Computed values

β-Si3N4(0001) with 6.0 NH2 and 6.0 NH per nm², Si atom (in Cl5Si2; bonded to 2 Cl and Si, and to N of the surface) of the adsorbed product of the step N-H* + Si2Cl6 → N-Si(SiCl3)Cl2* + HCl (SiCl3 = trichlorosilyl), coverage 0.67 per nm² / PBEsol ΔSCF on r2SCAN+rVV10 geometries (remark: not checked against measurements; the product may have lower forms) / core-level Si 2p3/2 binding-energy shift (relative to Si bonded to 3 Cl and Si in gaseous Si2Cl6) -2.59 eV
t-phase Hf0.5Zr0.5O2 (P42/nmc) with 3.12% Sr (cation-site basis) and 1.56% compensating O vacancies (O-site basis), polar-phase (111) in-plane lattice, ε∥ = -1%, this phase in its lowest-energy epitaxial orientation, single quasirandom Zr16Hf15SrO63 supercell / r2SCAN+rVV10 (remark: the tetragonal cell is distorted, and is tetragonal only on average) / mean Born effective charge of Sr 2.61 e / mean Born effective charge of Hf 5.23 e / mean Born effective charge of Zr 5.37 e / mean Born effective charge of O -2.65 e
OH-terminated amorphous TiO2 (4.1 OH nm⁻²), bis(ethylcyclopentadienyl)ruthenium adsorbed on a full inhibitor layer of 3-hexyne (bound by hexyne + H* → C6H11*; 2.7 per nm²), less one molecule per cell,, 1.46 nm² surface unit cell / r2SCAN+rVV10 (remark: one patch of a glass that a learned potential made) / shortest distance from the molecule's H to an inhibitor's C 2.54 Å / height of the precursor's Ru above the undisturbed layer's top heavy atom 0.0 Å / net Bader charge of the adsorbed molecule 0.02 e
t-phase HfO2 (P42/nmc) with 9.38% Mn (cation-site basis) and 4.69% compensating O vacancies (O-site basis), stress-free, Hf29Mn3O61 SQS supercell, one configuration / r2SCAN+rVV10 (remark: this method missed its lab check; the polar phase is strongly distorted; the tetragonal cell is distorted, and is tetragonal only on average) / energy relative to the polar Pca21 phase -11.1 meV per formula unit